formula, symmetry, functional, result, experimental value
K3Cu2HgF9, C2, r²SCAN+U, largest spin moment within a sphere 0.79 μB; best other order less best altermagnet -4.8 meV per magnetic atom, -
hexagonal Zr2V3Fe, "P6_3/mmc, #194", r2SCAN, largest spin moment within a sphere 2.05 μB; best other order less best altermagnet -25 meV per magnetic atom, -
Zr3CoGe2, Pnma, r2SCAN, largest spin moment within a sphere 0.86 μB; mean spin splitting in the top 1 eV of filled states 0.023 eV; mean spin splitting in the bottom 1 eV of empty states 0.028 eV; largest spin polarisation of a current 8 %; best other order less best altermagnet 0.4 meV per magnetic atom, -
Heusler Ru2MnSi, -, r2SCAN, largest spin moment within a sphere 3.29 μB, -
rhombohedral BaOsCl6, "R-3m, #166", r²SCAN+rVV10, largest spin moment within a sphere 1.15 μB, -
monoclinic Mn3Pd2Te8, "C2/m, #12", r²SCAN+rVV10, largest spin moment within a sphere 4.09 μB, -
Lu-123 (Ba2LuCu3O7), -, r2SCAN, largest spin moment within a sphere 0.43 μB, -
tetragonal YbCr4Al8, "I4/mmm, #139", r2SCAN, largest spin moment within a sphere 2.95 μB; best other order less best altermagnet -209 meV per magnetic atom, -
triclinic La4FeSn, "P-1, #2", r2SCAN, largest spin moment within a sphere 2.63 μB, -
URhSi, Pnma, r2SCAN, largest spin moment within a sphere 2.23 μB; mean spin splitting in the top 1 eV of filled states 0.030 eV; mean spin splitting in the bottom 1 eV of empty states 0.050 eV; largest spin polarisation of a current 10 %; best other order less best altermagnet -0.4 meV per magnetic atom, ordered moment 0.5 μB (for U)
V12CuAl3, Pmmm, r2SCAN, largest spin moment within a sphere 1.04 μB, -
CrPt6Zn, P4/mmm, r2SCAN, largest spin moment within a sphere 3.02 μB, -
triclinic ordered Na2.5Li0.5CoCO7P, "P1, #1", r²SCAN+U, largest spin moment within a sphere 2.62 μB, -
tetragonal Nb4MoFe, "P4/mmm, #123", r2SCAN, largest spin moment within a sphere 2.01 μB, -
rhombohedral Na6AmO6, "R-3, #148", r2SCAN, largest spin moment within a sphere 3.31 μB, -
triclinic Ti3O5, "P1, #1", r²SCAN+U, largest spin moment within a sphere 0.65 μB, -
K2Cu2PaSe4, C2/m, r²SCAN+rVV10, largest spin moment within a sphere 0.97 μB, -
orthorhombic CaMnGa4, "Pmma, #51", r2SCAN, largest spin moment within a sphere 2.81 μB, -
monoclinic Au2PuBr6, "C2/c, #15", r²SCAN+rVV10, largest spin moment within a sphere 4.12 μB, -
tetragonal La3LuCu2O8, "P4mm, #99", r²SCAN+U, largest spin moment within a sphere 0.57 μB, -
tetragonal NbVRh2, "P4/mmm, #123", r2SCAN, largest spin moment within a sphere 1.01 μB, -
trigonal NiHfCl6, "P-31c, #163", r²SCAN+U+rVV10, largest spin moment within a sphere 1.68 μB, -
CmPoCl, Pnma, r²SCAN+rVV10, largest spin moment within a sphere 6.80 μB; best other order less best altermagnet -0.7 meV per magnetic atom, -
tetragonal VPd12Sb3, "P4/mmm, #123", r2SCAN, largest spin moment within a sphere 2.01 μB, -